DFT results

nickel aluminum chloride (NiAlCl6) [C2/m, No. 12], biaxially strained by +4.5% in the (100) plane, cell otherwise fixed
functional: r²SCAN+rVV10
total magnetic moment per atom: 0.12 μ_B/atom

Nb3VAs4Te4 [C2], at 4 GPa
functional: PBEsol
total magnetic moment per atom: 0.00 μ_B/atom

Cr-Pt-In compound CrPt2In [P4/mmm, No. 123], (001) in-plane biaxial strain of -1.2%
functional: LDA
total magnetic moment per atom: 0.00 μ_B/atom

BaFeSbO6 [P312, No. 149], using the BaRuSbO6 cell parameters
functional: r2SCAN
total magnetic moment per atom: 0.33 μ_B/atom

indium nickel fluoride (InNiF3) [Pm-3m, No. 221]
functional: HSE06
total magnetic moment per atom: 0.00 μ_B/atom

manganese gallium germanide (Mn5Ga2Ge) [I-4m2, No. 119], (001) in-plane biaxial strain of -2%
functional: HSE06
remark: not the ground state
total magnetic moment per atom: 0.00 μ_B/atom

BaRuGeO6 [P312, No. 149]
functional: TASK
total magnetic moment per atom: 0.22 μ_B/atom

weberite-type Gd3NbO7 [C2221, No. 20], under +3% shear between [010] and [100]
functional: TM
total magnetic moment per atom: 1.91 μ_B/atom

C8H20AsLiO4 [C2/c, No. 15], at p = 9 GPa
functional: PBEsol+D3(BJ)
total magnetic moment per atom: 0.06 μ_B/atom

Fe3Ir8 [C2/m], +3.38% shear strain between [001] and [010]
functional: r2SCAN
total magnetic moment per atom: 0.89 μ_B/atom

wolframite NiWO4, uniaxial [010] strain of +4.5%
functional: r2SCAN
total magnetic moment per atom: 0.33 μ_B/atom

thallium manganese tin fluoride (Tl4MnSnF12) [R-3m, No. 166], (0001) in-plane biaxial strain of +1%
functional: optB88-vdW
total magnetic moment per atom: 0.17 μ_B/atom